| Crystal | System | Functional | Remark | Total electron-impact ionization cross section at 70 eV [Å²] | Total electron-impact ionization cross section at 100 eV [Å²] | Total electron-impact ionization cross section at 200 eV [Å²] | Total electron-impact ionization cross section at 500 eV [Å²] | Total electron-impact ionization cross section at 1000 eV [Å²] |
|---|---|---|---|---|---|---|---|---|
| gaseous P(SH) | name: (sulfanyl)phosphorus | binary-encounter-Bethe (BEB) theory on Hartree-Fock orbitals with an ωB97M-V threshold | not checked against measurements; a ground state's spin is unsure | 7.65 | 7.07 | 5.19 | 2.87 | 1.69 |
| gaseous NbH4 | name: niobium tetrahydride | binary-encounter-Bethe (BEB) theory on Hartree-Fock orbitals with an ωB97M-V threshold | not checked against measurements; Hartree-Fock's electronic state may differ from DFT's | 6.94 | 6.56 | 5.02 | 2.88 | 1.73 |
| gaseous TiCl4(PMe3) | name: tetrachloro(trimethylphosphine)titanium | binary-encounter-Bethe (BEB) theory on Hartree-Fock orbitals with an ωB97M-V threshold | not checked against measurements; Hartree-Fock's electronic state may differ from DFT's | 26.5 | 25.7 | 20.1 | 11.7 | 7.04 |
| gaseous SiF2(NH3) | name: amminedifluorosilicon | binary-encounter-Bethe (BEB) theory on Hartree-Fock orbitals with an ωB97M-V threshold | not checked against measurements | 7.41 | 7.52 | 6.38 | 3.97 | 2.47 |
| gaseous PH2(SiMe3) | name: (trimethylsilyl)phosphine | binary-encounter-Bethe (BEB) theory on Hartree-Fock orbitals with an ωB97M-V threshold | not checked against measurements | 16.3 | 15.5 | 11.8 | 6.73 | 4.03 |
| gaseous In(SH)3 | name: tris(sulfanyl)indium | binary-encounter-Bethe (BEB) theory on Hartree-Fock orbitals with an ωB97M-V threshold | not checked against measurements | 15.4 | 14.5 | 11.2 | 6.49 | 3.93 |
| gaseous EtNH2 | name: ethylamine | binary-encounter-Bethe (BEB) theory on Hartree-Fock orbitals with an ωB97M-V threshold | not checked against measurements | 8.13 | 7.99 | 6.40 | 3.77 | 2.29 |
| gaseous CFCl2I | name: dichlorofluoroiodomethane | binary-encounter-Bethe (BEB) theory on Hartree-Fock orbitals with an ωB97M-V threshold | not checked against measurements | 12.9 | 12.5 | 9.84 | 5.75 | 3.48 |
| gaseous Cu(acac)(CO) | name: (acetylacetonato)(carbonyl)copper | binary-encounter-Bethe (BEB) theory on Hartree-Fock orbitals with an ωB97M-V threshold | not checked against measurements; Hartree-Fock's electronic state may differ from DFT's | 17.7 | 18.3 | 16.0 | 10.3 | 6.54 |
| gaseous HfCl3(StBu) | name: (tert-butanethiolato)trichlorohafnium | binary-encounter-Bethe (BEB) theory on Hartree-Fock orbitals with an ωB97M-V threshold | not checked against measurements; Hartree-Fock's electronic state may differ from DFT's | 25.8 | 25.0 | 19.6 | 11.3 | 6.84 |
| gaseous Rh(CO)(PF3) | name: carbonyl(trifluorophosphine)rhodium | binary-encounter-Bethe (BEB) theory on Hartree-Fock orbitals with an ωB97M-V threshold | not checked against measurements; its ionization threshold is unsure; Hartree-Fock's electronic state may differ from DFT's | 12.7 | 13.1 | 11.5 | 7.37 | 4.63 |
| gaseous SbH2(SiMe3) | name: dihydrido(trimethylsilyl)antimony | binary-encounter-Bethe (BEB) theory on Hartree-Fock orbitals with an ωB97M-V threshold | not checked against measurements | 17.5 | 16.5 | 12.4 | 7.00 | 4.17 |
| gaseous Ta(SH)5 | name: pentakis(sulfanyl)tantalum | binary-encounter-Bethe (BEB) theory on Hartree-Fock orbitals with an ωB97M-V threshold | not checked against measurements; Hartree-Fock's electronic state may differ from DFT's | 23.0 | 21.7 | 16.4 | 9.25 | 5.52 |
| gaseous TiHCl2 | name: dichlorohydridotitanium | binary-encounter-Bethe (BEB) theory on Hartree-Fock orbitals with an ωB97M-V threshold | not checked against measurements; Hartree-Fock's electronic state may differ from DFT's | 9.79 | 9.46 | 7.45 | 4.35 | 2.63 |
| gaseous IrH(CO) | name: carbonylhydridoiridium | binary-encounter-Bethe (BEB) theory on Hartree-Fock orbitals with an ωB97M-V threshold | not checked against measurements; Hartree-Fock's electronic state may differ from DFT's | 9.78 | 9.60 | 7.82 | 4.72 | 2.89 |
| gaseous [CuCl]2 | name: copper monochloride dimer | binary-encounter-Bethe (BEB) theory on Hartree-Fock orbitals with an ωB97M-V threshold | not checked against measurements; Hartree-Fock's electronic state may differ from DFT's | 10.8 | 11.3 | 10.3 | 7.06 | 4.62 |
| gaseous Mg(OMe)2 | name: dimethoxomagnesium | binary-encounter-Bethe (BEB) theory on Hartree-Fock orbitals with an ωB97M-V threshold | not checked against measurements | 11.7 | 11.6 | 9.36 | 5.58 | 3.40 |
| gaseous AlMe3(NHMe2) | name: (dimethylamine)trimethylaluminium | binary-encounter-Bethe (BEB) theory on Hartree-Fock orbitals with an ωB97M-V threshold | not checked against measurements | 20.5 | 19.8 | 15.4 | 8.89 | 5.35 |
| gaseous AsHMe | name: hydrido(methyl)arsenic | binary-encounter-Bethe (BEB) theory on Hartree-Fock orbitals with an ωB97M-V threshold | not checked against measurements | 7.54 | 7.04 | 5.26 | 2.94 | 1.75 |
| gaseous Te(vinyl)Cl | name: chloro(vinyl)tellurium | binary-encounter-Bethe (BEB) theory on Hartree-Fock orbitals with an ωB97M-V threshold | not checked against measurements | 12.8 | 12.1 | 9.13 | 5.17 | 3.08 |
| gaseous TaCl4(dmp) | name: tetrachloro(3-dimethylaminopropyl)tantalum | binary-encounter-Bethe (BEB) theory on Hartree-Fock orbitals with an ωB97M-V threshold | not checked against measurements; Hartree-Fock's electronic state may differ from DFT's | 30.3 | 29.5 | 23.4 | 13.6 | 8.25 |
| gaseous SiCl2I2 | name: dichlorodiiodosilane | binary-encounter-Bethe (BEB) theory on Hartree-Fock orbitals with an ωB97M-V threshold | not checked against measurements | 18.1 | 16.9 | 12.6 | 7.02 | 4.16 |
| gaseous InH3(PH3) | name: trihydrido(phosphine)indium | binary-encounter-Bethe (BEB) theory on Hartree-Fock orbitals with an ωB97M-V threshold | not checked against measurements | 10.2 | 9.66 | 7.50 | 4.41 | 2.69 |
| gaseous AsH2(vinyl) | name: vinylarsine | binary-encounter-Bethe (BEB) theory on Hartree-Fock orbitals with an ωB97M-V threshold | not checked against measurements | 9.52 | 8.99 | 6.82 | 3.87 | 2.31 |
| gaseous SiFI2 | name: fluorodiiodosilyl radical | binary-encounter-Bethe (BEB) theory on Hartree-Fock orbitals with an ωB97M-V threshold | not checked against measurements | 13.4 | 12.5 | 9.35 | 5.28 | 3.15 |
| gaseous InMe3(SMe2) | name: (dimethyl sulfide)trimethylindium | binary-encounter-Bethe (BEB) theory on Hartree-Fock orbitals with an ωB97M-V threshold | not checked against measurements | 22.9 | 22.2 | 17.5 | 10.3 | 6.25 |
| gaseous CuCl(PMe3) | name: chloro(trimethylphosphine)copper | binary-encounter-Bethe (BEB) theory on Hartree-Fock orbitals with an ωB97M-V threshold | not checked against measurements; its ionization threshold is unsure; Hartree-Fock's electronic state may differ from DFT's | 17.1 | 17.0 | 14.2 | 8.80 | 5.49 |
| gaseous Ir(N2) | name: (dinitrogen)iridium | binary-encounter-Bethe (BEB) theory on Hartree-Fock orbitals with an ωB97M-V threshold | not checked against measurements; Hartree-Fock's electronic state may differ from DFT's | 9.02 | 8.83 | 7.18 | 4.34 | 2.66 |
| gaseous InCl(OEt) | name: chloro(ethoxo)indium | binary-encounter-Bethe (BEB) theory on Hartree-Fock orbitals with an ωB97M-V threshold | not checked against measurements | 13.6 | 13.4 | 11.0 | 6.64 | 4.09 |
| gaseous WCl5(C2H4) | name: pentachloro(ethylene)tungsten | binary-encounter-Bethe (BEB) theory on Hartree-Fock orbitals with an ωB97M-V threshold | not checked against measurements; its ionization threshold is unsure; Hartree-Fock's electronic state may differ from DFT's | 23.7 | 23.0 | 18.1 | 10.5 | 6.34 |
| gaseous disilazane | - | binary-encounter-Bethe (BEB) theory on Hartree-Fock orbitals with an ωB97M-V threshold | not checked against measurements | 10.4 | 9.89 | 7.53 | 4.27 | 2.55 |
| gaseous Pd(PF3)3 | name: tris(trifluorophosphine)palladium | binary-encounter-Bethe (BEB) theory on Hartree-Fock orbitals with an ωB97M-V threshold | not checked against measurements; Hartree-Fock's electronic state may differ from DFT's | 18.3 | 19.6 | 17.9 | 11.8 | 7.49 |